{"compound": "Rb2OsO2F4", "space_group": "C2/m", "system": "+0.75% shear strain between [010] and [100]", "method": "r2SCAN meta-GGA", "lowest q = 0 optical phonon frequency ν_opt (minus sign if imaginary) [cm^-1]": 69.61, "mean clamped-ion dielectric constant": 2.546, "polarization-averaged long-wavelength refractive index": 1.595}
{"compound": "In3GaAlSb5", "space_group": "R3m", "system": "+3% shear strain between [0001] and [1-100]", "method": "r2SCAN meta-GGA", "lowest q = 0 optical phonon frequency ν_opt (minus sign if imaginary) [cm^-1]": 27.79}
{"compound": "MoFe2ScN", "space_group": "P4/mmm", "system": "in the MoFe2GaN lattice", "method": "r2SCAN meta-GGA", "lowest q = 0 optical phonon frequency ν_opt (minus sign if imaginary) [cm^-1]": 166.6}
{"compound": "MnFeZn2", "space_group": "Fm-3m", "method": "DFT (PBEsol)", "lowest q = 0 optical phonon frequency ν_opt (minus sign if imaginary) [cm^-1]": 194.4}
{"compound": "CdTe", "system": "under +2.25% shear between [001] and [110]", "method": "DFT (PBEsol)", "lowest q = 0 optical phonon frequency ν_opt (minus sign if imaginary) [cm^-1]": 140.5}
{"compound": "ordered Mo0.25W0.75", "space_group": "Immm", "system": "+2% biaxial strain parallel to (010)", "method": "PET-OMat-S (machine-learned potential)", "lowest q = 0 optical phonon frequency ν_opt (minus sign if imaginary) [cm^-1]": 108.3}
{"compound": "Heusler MnRh2Al", "method": "HSE06 hybrid DFT", "lowest q = 0 optical phonon frequency ν_opt (minus sign if imaginary) [cm^-1]": 200.7}
{"compound": "PtN2O2", "space_group": "R-3m", "system": "+1.5% biaxial strain parallel to (0001)", "method": "rev-vdW-DF2", "lowest q = 0 optical phonon frequency ν_opt (minus sign if imaginary) [cm^-1]": 56.92}
{"compound": "KAgAsCl6", "space_group": "C2", "method": "PET-MAD-S 1.6 (machine-learned potential)", "lowest q = 0 optical phonon frequency ν_opt (minus sign if imaginary) [cm^-1]": 29.99}
{"compound": "CaAg2Sn", "space_group": "P4/mmm", "method": "PET-OMat-S (machine-learned potential)", "lowest q = 0 optical phonon frequency ν_opt (minus sign if imaginary) [cm^-1]": 48.77}
{"compound": "Nb8Cu", "space_group": "I4/mmm", "method": "GFN1-xTB (tight binding)", "lowest q = 0 optical phonon frequency ν_opt (minus sign if imaginary) [cm^-1]": 54.35}
{"compound": "BaGaAlSe4", "space_group": "P4/nbm", "system": "ε_biax = +1.5% in the (001) plane, all other strains zero", "method": "MACE-MPA-0 (machine-learned potential)", "lowest q = 0 optical phonon frequency ν_opt (minus sign if imaginary) [cm^-1]": 34.85}
{"compound": "beta-HfMo2O8", "system": "uniaxially strained by +1.5% along [100]", "method": "HSE06 hybrid DFT", "lowest q = 0 optical phonon frequency ν_opt (minus sign if imaginary) [cm^-1]": 65.07}
{"compound": "Ba2RuAlO6", "space_group": "Fm-3m", "system": "under +1.5% shear between [110] and [001]", "method": "HSE06 hybrid DFT", "remark": "not the ground state", "lowest q = 0 optical phonon frequency ν_opt (minus sign if imaginary) [cm^-1]": 138.2}
{"compound": "ordered HfS0.5Se1.5", "space_group": "P-1", "method": "rVV10", "lowest q = 0 optical phonon frequency ν_opt (minus sign if imaginary) [cm^-1]": 46.60}
{"compound": "In2Ti2O7", "space_group": "C2/m", "method": "DFT (PBEsol)", "lowest q = 0 optical phonon frequency ν_opt (minus sign if imaginary) [cm^-1]": 102.2}
{"compound": "SrZrPd2", "space_group": "P4/mmm", "system": "-1% biaxial strain parallel to (001)", "method": "rev-vdW-DF2", "lowest q = 0 optical phonon frequency ν_opt (minus sign if imaginary) [cm^-1]": 68.86}
{"compound": "GeSi2", "space_group": "Fddd", "method": "DFT (PBEsol)", "lowest q = 0 optical phonon frequency ν_opt (minus sign if imaginary) [cm^-1]": -83.25}
{"compound": "In2Ga3As4Sb", "space_group": "R3m", "system": "+1% biaxial strain parallel to (0001)", "method": "r2SCAN meta-GGA", "lowest q = 0 optical phonon frequency ν_opt (minus sign if imaginary) [cm^-1]": 31.11}
{"compound": "rock-salt CdS", "space_group": "Fm-3m", "system": "-1% biaxial strain in the (110) plane", "method": "r2SCAN meta-GGA", "lowest q = 0 optical phonon frequency ν_opt (minus sign if imaginary) [cm^-1]": 137.1}
{"compound": "In4GeS3", "space_group": "I4/mmm", "system": "uniaxially strained by +1% along [100]", "method": "PET-OMat-S (machine-learned potential)", "lowest q = 0 optical phonon frequency ν_opt (minus sign if imaginary) [cm^-1]": 30.42}
{"compound": "wurtzite MgTe", "space_group": "P63mc", "system": "-1% uniaxial strain along [11-20]", "method": "DFT-LDA", "lowest q = 0 optical phonon frequency ν_opt (minus sign if imaginary) [cm^-1]": 35.82, "mean clamped-ion dielectric constant": 5.617, "polarization-averaged long-wavelength refractive index": 2.370}
{"compound": "Hf2ZrS4Se2", "space_group": "P3m1", "method": "rVV10", "lowest q = 0 optical phonon frequency ν_opt (minus sign if imaginary) [cm^-1]": 19.59}
{"compound": "YZrFeAl3", "space_group": "R3m", "method": "PET-OMat-S (machine-learned potential)", "lowest q = 0 optical phonon frequency ν_opt (minus sign if imaginary) [cm^-1]": 94.13}